crystal; space group; system; functional; remark; result
Ni7PtSi8; #2; dilute P dopant; r2SCAN meta-GGA; "it replaces Si; with a chemical potential of -0.31 eV for the replaced atom"; heat of solution from its element -0.12 eV
Hf2AlSi2; #71; dilute As dopant; r2SCAN meta-GGA; "it replaces Si; with a chemical potential of 0.0 eV for the replaced atom"; heat of solution from its element 0.54 eV
orthorhombic NiGe; -; dilute Ir dopant; r2SCAN meta-GGA; "it replaces Ni; with a chemical potential of -0.53 eV for the replaced atom"; heat of solution from its element -0.79 eV
kotulskite (PdTe); P63/mmc; dilute Al solute; r2SCAN meta-GGA; "it replaces Te; with a chemical potential of -0.25 eV for the replaced atom"; heat of solution from its element -0.79 eV
ThCr2Si2-type SrCo2Si2; #139; dilute Mn dopant; r2SCAN meta-GGA; "it replaces Co; with a chemical potential of -0.22 eV for the replaced atom"; heat of solution from its element 0.31 eV
CoNiSi4; #123; dilute C-for-Si substitution (C(Si)); r2SCAN meta-GGA; with a chemical potential of -0.32 eV for the replaced atom; heat of solution from its element 4.05 eV
hexagonal Mn3Sn; -; dilute As dopant; r2SCAN meta-GGA; "it replaces Sn; with a chemical potential of -0.16 eV for the replaced atom"; heat of solution from its element -0.22 eV
B2 CoGa; #221; dilute W dopant; r2SCAN meta-GGA; "it replaces Ga; with a chemical potential of -0.38 eV for the replaced atom"; heat of solution from its element 0.22 eV
YNi2Al3; P6/mmm; dilute Cu solute; r2SCAN meta-GGA; "it replaces Ni; with a chemical potential of -0.97 eV for the replaced atom"; heat of solution from its element -0.31 eV
Ni2P; P-62m; dilute Al solute; r2SCAN meta-GGA; "it replaces P; with a chemical potential of -0.6 eV for the replaced atom"; heat of solution from its element -0.62 eV
ScZrMo4; F-43m; dilute Sn solute; r2SCAN meta-GGA; "it replaces Mo; with a chemical potential of 0.0 eV for the replaced atom"; heat of solution from its element -0.17 eV
WCo7; P-6m2; dilute Al solute; r2SCAN meta-GGA; "it replaces W; with a chemical potential of 0.0 eV for the replaced atom"; heat of solution from its element -1.45 eV
ScMn6Sn6; #191; dilute Cr dopant; r2SCAN meta-GGA; "it replaces Mn; with a chemical potential of -0.1 eV for the replaced atom"; heat of solution from its element 0.26 eV
orthorhombic MnCoSi; #62; dilute P dopant; r2SCAN meta-GGA; "it replaces Si; with a chemical potential of -0.52 eV for the replaced atom"; heat of solution from its element -0.91 eV
YNiGa2; #63; dilute Al dopant; r2SCAN meta-GGA; "it replaces Ga; with a chemical potential of -0.81 eV for the replaced atom"; heat of solution from its element -0.78 eV
fluorite-type NiSi2; -; dilute C-for-Si substitution (C(Si)); r2SCAN meta-GGA; with a chemical potential of -0.1 eV for the replaced atom; heat of solution from its element 3.74 eV
Pt; #225; dilute Mn dopant; r2SCAN meta-GGA; it replaces Pt; "heat of solution from its element -2.09 eV; heat of solution at saturation 0.08 eV; change of volume -1.0 Å³ per solute atom; solute moment 4.1 μB"
antiperovskite Ti3InN; -; dilute Co dopant; r2SCAN meta-GGA; "it replaces In; with a chemical potential of -0.47 eV for the replaced atom"; heat of solution from its element -0.05 eV
eta-Mo3Fe3N; Fd-3m; dilute P solute; r2SCAN meta-GGA; "it replaces Fe; with a chemical potential of 0.0 eV for the replaced atom"; heat of solution from its element -1.67 eV
B2 FeCo; Pm-3m; dilute Au solute; r2SCAN meta-GGA; "it replaces Fe; with a chemical potential of -0.43 eV for the replaced atom"; heat of solution from its element 0.97 eV
Cu3Sn; #194; dilute Mn dopant; r2SCAN meta-GGA; "it replaces Cu; with a chemical potential of 0.0 eV for the replaced atom"; heat of solution from its element 0.02 eV
cubic Laves phase LaAl2; Fd-3m; dilute Nb solute; r2SCAN meta-GGA; "it replaces Al; with a chemical potential of -0.69 eV for the replaced atom"; heat of solution from its element 0.62 eV
NiPdGe; #129; dilute Sc dopant; r2SCAN meta-GGA; "it replaces Ge; with a chemical potential of -1.06 eV for the replaced atom"; heat of solution from its element -0.96 eV
HfCoSi; Pnma; dilute B solute on Si's site; r2SCAN meta-GGA; with a chemical potential of -1.59 eV for the replaced atom; heat of solution from its element -0.34 eV
stannite-type Cu2ZnGeTe4; -; dilute Se dopant; r²SCAN+rVV10; "it replaces Te; with a chemical potential of -0.14 eV for the replaced atom"; heat of solution from its element -0.44 eV
TaN; #189; dilute Y-for-Ta substitution (Y(Ta)); r2SCAN meta-GGA; with a chemical potential of -1.69 eV for the replaced atom; heat of solution from its element -1.99 eV
InBi; #129; dilute Te dopant; r²SCAN+rVV10; "it replaces Bi; with a chemical potential of -0.05 eV for the replaced atom"; heat of solution from its element -0.68 eV
ScZrN2; #123; dilute Ga dopant; r2SCAN meta-GGA; "it replaces Sc; with a chemical potential of -3.49 eV for the replaced atom"; heat of solution from its element 1.64 eV
SrPtIn; Pnma; dilute Ni solute; r2SCAN meta-GGA; "it replaces Pt; with a chemical potential of -1.48 eV for the replaced atom"; heat of solution from its element 0.43 eV
Au; Fm-3m; dilute Zr solute; r2SCAN meta-GGA; it replaces Au; "heat of solution from its element -1.84 eV; heat of solution at saturation 0.49 eV; change of volume 3.7 Å³ per solute atom; strongest binding with a neighbouring vacancy -0.13 eV"
MnGa4; #229; dilute Si dopant; r2SCAN meta-GGA; "it replaces Ga; with a chemical potential of -0.08 eV for the replaced atom"; heat of solution from its element 0.39 eV
RhTe; P63/mmc; dilute Cu solute; r2SCAN meta-GGA; "it replaces Te; with a chemical potential of -0.73 eV for the replaced atom"; heat of solution from its element 0.36 eV